First-principles data

r2SCAN+D3(BJ) gives monoclinic ordered P2Se1.5S1.5 (P21) a mixing enthalpy with respect to P21/c P2S3 and P21/c P2Se3 of 3.027 meV atom⁻¹.